Calculated properties

ωB97X-D3(BJ) gives the gas-phase ligand-exchange reaction IrF6 + GeH4 → IrHF5 + GeH3F a new Ir–H bond length in the first product of 1.59 Å, a MBO of the newly formed Ir–H bond in product 1 of 0.88, a q_Hirshfeld(Ir) in product 1 of 0.77 e, a new Ge–F bond length in the second product of 1.75 Å, a Mayer bond order of the new Ge-F bond in the second product of 0.92 and a Hirshfeld charge at the Ge center of the second product of 0.41 e. RPBE//rev-vdW-DF2 gives Ti(CH3CH(CH3)O)4* → Ti(CH3CH(CH3)O)3* + CH3CH(CH3)O* on Si-terminated C54-TiSi2(111) with 7.7 Cl nm⁻² preadsorbed (surface cell area 1.82 nm²) (remark: the surface itself rearranges; the layer rearranges into a higher form than its reference, and a lower one may exist; may include a further rebuilding of the surface; it binds differently on the clean surface) a transition-state energy relative to that on the clean surface, both referenced to the gas phase of 2.22 eV.